First-principles data

When a Σ = 5 (100) twist boundary in copper with oxygen replacing the most compressed host atom is calculated with r2SCAN (CP2K, on a learned potential's structure, f shell: True, mesh ang: 39, transmission mesh ang: 180), the area-specific resistance is 0.497 fΩ m².
We ran r²SCAN on a Σ5(310) grain boundary in Cu with substitutional S at the loose site and found that its grain boundary expansion is 1.17 Å and its area-specific resistance is 0.966 fΩ m².
We ran r2SCAN (our DFT code, four layers) on O/Tc(1 ML)/Pd(111) (ε = -3%) and found that its O chemisorption energy at 1/4 ML is -3.71 eV and its ν_⊥(O) at 1/4 ML is 512 cm^-1.
When substitutional Se on Ge site 7 (3 Ti, 2 Ge and 1 Si neighbors) in plane 1 of the amorphous Ti0.50(Si,Ge)0.50/Si0.5Ge0.5 contact (wide sample 3) is calculated with r²SCAN, the volume expansion caused by the dopant is 2.49 Å³, the energy change remaining after removal of the dopant is 0.00080 eV and the absolute residual volume change after dopant removal is 0.014 Å³.
We ran the mean of r2SCAN and BEEF-vdW on oxygen on a monolayer of Mo on W(110), after 10 L of O2 at 300 K and found that its differential O adsorption energy at the final coverage is -3.65 eV and its adsorption energy averaged over all adsorbed O atoms is -3.98 eV.
When an isolated F2(HO)Si–OSiH3 molecule is calculated with MP2 (Psi4), the ΔE for the reaction with a CF radical is -1.825 eV.
When O jump via Si(0)-Si(1+)-O (Si(111)/SiO2 interface, model E, entry #21, r(Si-Si) = 2.38 Å, θ(Si-O-Si) = 127°) at strain ε = -1.5% is calculated with r2SCAN (VASP, on a learned potential's structure), the migration barrier is 5.25 eV.
We ran r2SCAN (our DFT code, on VASP's structure, k points: 3, spin orbit: False) on the Sb-for-Si substitution at plane 5, site 8 (4-fold coordinated by Si) in wide sample 1 of the a-Ti0.50Si0.50-on-Si contact and found that its segregation energy relative to the bulk is -0.27 eV and its electron SBH shift is -0.361 eV.
When a (21-30) grain boundary in Ru, second form is calculated with r²SCAN, the specific grain-boundary energy is 1.92 J m⁻², the grain boundary expansion is 0.256 Å and the area-specific resistance is 1.057 fΩ m².
When the Si³⁺–Si³⁺–O jump of B in model B of the SiO2/Si(001) interface (entry 2, 2.26 Å Si–Si bond, 125° Si–O–Si angle) is calculated with HSE06 (VASP, on relaxed structures, arrangements: 8, force limit: 0.015, mesh: 3), the formation energy with respect to the atom in crystalline silicon is 4.13 eV.
We ran r2SCAN (VASP, relaxed, k points: 4) on the S dopant occupying Si site 4 in plane 2 of an amorphous Co0.50Si0.50 contact to Si (1 Co and 4 Si nearest neighbors, sample 2) and found that its segregation energy relative to the bulk is -1.69 eV, its electron SBH shift is -0.520 eV and its volume expansion caused by the dopant is 4.90 Å³.
We ran CCSD(T) at the basis limit on the insertion of N(NH2) into H3Si-SiH3 and found that its insertion barrier height is 12.62 kJ/mol, its ΔE_rxn is -292.65 kJ/mol and its singlet-triplet energy difference of the attacking reactant is 66.83 kJ/mol.